Computed values

Compound & System & Method & Remark & ¹⁷O QCC (C_Q) [MHz] & Electric-field-gradient (EFG) asymmetry η \\
\hline
amorphous InGaZnO4 (cooled at 270 K/ps) & O atom (neighbours Zn at 1.91 Å (which has 5 O), Zn at 2.03 Å (3 O), In at 2.09 Å (5 O), Zn at 2.36 Å (5 O); 2.6 Å from the defect) at interstitial H (charge -1; as H on metal; nearest metals Zn at 1.6 Å, In at 1.8 Å, Zn at 3.0 Å, Ga at 3.2 Å and In at 3.3 Å) & HSE06 on r²SCAN geometries & such values missed their lab check; a learned potential made the glass; usually not the lowest form at this charge; includes a lasting rearrangement of the glass & 3.98 & 0.53 \\